Computed values

According to DFT-PBEsol, Sc2FeVO6 (scandium iron vanadium oxide) [R3, #146] (remark: doubtful) has an average DOS within approximately ±0.2 eV of the Fermi level of 0.391 states/eV per atom, a near-E_F spin polarization of -100 % and a maximum atom-resolved spin moment of 3.455 μ_B. At the DFT-PBEsol level, In3BN2As2 [Pmm2, #25] shows an average DOS within approximately ±0.2 eV of the Fermi level of 0.392 states/eV per atom. According to v2-sregTM, Cs3O4F [I4/mmm, #139] (lattice parameters set to Rb3O4F values) has an average DOS within approximately ±0.2 eV of the Fermi level of 1.122 states/eV per atom. According to MS2, LaCoZn intermetallic [P-62m, #189] has an average DOS within approximately ±0.2 eV of the Fermi level of 0.680 states/eV per atom. According to DFT-r2SCAN, ordered NaNbSe0.5S2.5 [Cm, #8] (lattice parameters set to Ag2Nb2SeS5 values) has an average DOS within approximately ±0.2 eV of the Fermi level of 0.156 states/eV per atom. According to DFT (LDA), Mo2CoGe (molybdenum cobalt germanide) [F-43m, #216] (lattice parameters set to Fe2CoGe values) has an average DOS within approximately ±0.2 eV of the Fermi level of 0.847 states/eV per atom, a Fermi velocity averaged over the Fermi surface of 2.664 10⁵ m/s and a maximum atom-resolved spin moment of 0.000 μ_B. According to DFT-PBEsol, diiron silicide (Fe2Si) [P-62m, #189] has an average DOS within approximately ±0.2 eV of the Fermi level of 0.683 states/eV per atom, a near-E_F spin polarization of -53.69 % and a maximum atom-resolved spin moment of 2.172 μ_B. According to HSE06+D3(BJ), hexagonal ditungsten trinitride (+3.6% axial strain along [0001] at fixed cross-section) has an average DOS within approximately ±0.2 eV of the Fermi level of 0.276 states/eV per atom, a strain energy of 5.272 meV atom⁻¹ and a σ (uniaxial, tension positive) of 3.623 GPa. According to DFT-r2SCAN, Li4MnTe4 (lithium manganese telluride) [I-42m, #121] has an average DOS within approximately ±0.2 eV of the Fermi level of 0.361 states/eV per atom, a near-E_F spin polarization of 99.34 %, an elastic constant C11 of 21.20 GPa, an elastic constant C12 of 27.09 GPa, an elastic constant C13 of 14.73 GPa and an elastic constant C33 of 16.90 GPa. At the DFT-PBEsol level, Mn4Pt4Ni [I4/mmm] (remark: not the ground state) shows an average DOS within approximately ±0.2 eV of the Fermi level of 0.910 states/eV per atom, a near-E_F spin polarization of 72.46 % and a maximum atom-resolved spin moment of 3.280 μ_B. At the DFT-PBEsol level, Mg2ZrCu intermetallic [Cmcm, #63] shows an average DOS within approximately ±0.2 eV of the Fermi level of 0.766 states/eV per atom and an energy per atom referenced to the I4/mmm structure of 81.58 meV atom⁻¹. According to vdW-DF-cx, SnCdSSe [Pm, #6] (lattice parameters set to SnGeSSe values) has an average DOS within approximately ±0.2 eV of the Fermi level of 0.064 states/eV per atom. According to DFT (LDA), VFeRhPt [Pmmm] (remark: doubtful) has an average DOS within approximately ±0.2 eV of the Fermi level of 0.821 states/eV per atom, a Fermi velocity averaged over the Fermi surface of 2.994 10⁵ m/s, a near-E_F spin polarization of -28.00 %, a maximum atom-resolved spin moment of 1.974 μ_B, an E_MAE (easy axis > 0) of -0.705 meV atom⁻¹ and a MAE per unit volume (positive for easy-axis anisotropy) of -8.890 MJ/m³. At the WC level, Li2NiIn intermetallic [F-43m, #216] shows an average DOS within approximately ±0.2 eV of the Fermi level of 0.463 states/eV per atom and a Fermi velocity averaged over the Fermi surface of 6.798 10⁵ m/s. At the DFT (LDA) level, Ni3HgAl2 intermetallic [P4/mmm, #123] (lattice parameters set to Ni3ZnAl2 values) shows an average DOS within approximately ±0.2 eV of the Fermi level of 0.415 states/eV per atom. According to DFT-PBEsol, Mo2Cu3Ni3 intermetallic [P-6m2, #187] (+3.6% [0001]/[11-20] shear strain) has an average DOS within approximately ±0.2 eV of the Fermi level of 1.301 states/eV per atom, a strain energy of 3.667 meV atom⁻¹ and a shear stress τ of 2.675 GPa. At the DFT (LDA) level, Co3Ga [Fm-3m] shows an average DOS within approximately ±0.2 eV of the Fermi level of 1.366 states/eV per atom, a Fermi velocity averaged over the Fermi surface of 1.977 10⁵ m/s, a near-E_F spin polarization of -65.97 % and a maximum atom-resolved spin moment of 1.630 μ_B. At the DFT-r2SCAN level, Hf2C (hafnium carbide) [P-3m1, #164] shows an average DOS within approximately ±0.2 eV of the Fermi level of 0.617 states/eV per atom, a Fermi velocity averaged over the Fermi surface of 3.644 10⁵ m/s, a VRH shear modulus G of 63.85 GPa, an isotropic Young's modulus in the Voigt–Reuss–Hill (VRH) scheme of 167.4 GPa, an elastic constant C11 of 341.9 GPa and an elastic constant C12 of 67.81 GPa. At the MS0 level, Ag7In2 intermetallic [P-3m1, #164] shows an average DOS within approximately ±0.2 eV of the Fermi level of 0.271 states/eV per atom. According to LDA (VWN), Zr3Mo5 intermetallic [Im-3m, #229] has an average DOS within approximately ±0.2 eV of the Fermi level of 1.258 states/eV per atom. At the HSE12+SOC level, NbW2Ge2Si4 [Fmm2, #42] (-2.25% axial strain along [010] at fixed cross-section) shows an average DOS within approximately ±0.2 eV of the Fermi level of 0.218 states/eV per atom. At the HISS level, CrPt4Ni3 intermetallic [I4/mmm, #139] (uniaxial strain ε = -2.4% along [001]) shows an average DOS within approximately ±0.2 eV of the Fermi level of 0.274 states/eV per atom, a near-E_F spin polarization of -43.42 % and a maximum atom-resolved spin moment of 3.107 μ_B. According to vdW-DF3-opt2, HfCuIr2Co2Al2 [P-4m2, #115] (+3% equibiaxial strain in (001), other strain components zero) has an average DOS within approximately ±0.2 eV of the Fermi level of 0.400 states/eV per atom. According to r2SCAN+rVV10, Ni5ZnAl2 intermetallic [Cmmm, #65] has an average DOS within approximately ±0.2 eV of the Fermi level of 0.297 states/eV per atom. According to DFT-r2SCAN, Ir3Mg4 intermetallic [R-3m, #166] (remark: doubtful: it relaxed to a cell whose proportions differ from the given one's by over 8%) has an average DOS within approximately ±0.2 eV of the Fermi level of 0.807 states/eV per atom. According to DFT-HSE06, IrGeTe4 [P2/m, #10] has an average DOS within approximately ±0.2 eV of the Fermi level of 0.307 states/eV per atom. According to HSEsol, Zr3AlP (zirconium aluminum phosphide) [Cmcm, #63] has an average DOS within approximately ±0.2 eV of the Fermi level of 0.564 states/eV per atom. At the BEEF-vdW level, PbP [P-3m1] (remark: doubtful: it relaxed to a cell whose proportions differ from the given one's by over 8%) shows an average DOS within approximately ±0.2 eV of the Fermi level of 0.567 states/eV per atom and a Fermi velocity averaged over the Fermi surface of 6.348 10⁵ m/s. At the SCAN level, HfAgCuAl intermetallic [F-43m, #216] shows an average DOS within approximately ±0.2 eV of the Fermi level of 0.298 states/eV per atom and a Fermi velocity averaged over the Fermi surface of 7.944 10⁵ m/s. At the DFT-HSE06 level, Au3Cu [Pmmn] (-0.8% biaxial strain in the (001) plane) (remark: doubtful: the k-mesh, or the interpolation on it, may be too coarse) shows an average DOS within approximately ±0.2 eV of the Fermi level of 0.243 states/eV per atom. According to v2-sregTM, La6CoSn2 [P-62m] (-0.75% biaxial strain in the (0001) plane) has an average DOS within approximately ±0.2 eV of the Fermi level of 1.369 states/eV per atom. At the DFT-r2SCAN level, TaRu2Al5 intermetallic [I4/mmm, #139] shows an average DOS within approximately ±0.2 eV of the Fermi level of 0.597 states/eV per atom, a VRH shear modulus G of 92.88 GPa, an isotropic Young's modulus in the Voigt–Reuss–Hill (VRH) scheme of 232.2 GPa, an elastic constant C11 of 293.3 GPa, an elastic constant C12 of 79.53 GPa and an elastic constant C13 of 108.9 GPa.